Computed values

The band of the antisymmetric N-H stretch of hydrogen-bonded NH2 bonded to Al (2 modes per cell) at the reacting site after the step N-H* + N-Hf(NH2)3* → (N)2Hf(NH2)2* + NH3 (earlier: HfCl4 binds at N-H and loses Cl as HCl, then NH3 replaces the grafted group's Cl with NH2, releasing HCl (three times)) on NH₂/H-terminated AlN(101̄0) (one NH₂ on each surface Al, one H on each surface N) (supercell cross-section 0.9 nm²) was studied in DFT-PBEsol (remark: the product may have lower forms), where its intensity-weighted band centre (harmonic) equals 3488 1/cm.